Calculated properties

At the r²SCAN+rVV10 level, C₁₂H₁₂Cl₂CuN₄O₁₀ (P1̄, triclinic) shows an elastic constant C45 of 1.3 GPa, an elastic constant C46 of -0.4 GPa and an elastic constant C56 of -1.5 GPa.
At the DFT (r2SCAN) level, MgHfNiCu (F4̄3m, cubic) shows a real part of the dielectric function at 633 nm of 0.08 and an ε″(633 nm) of 11.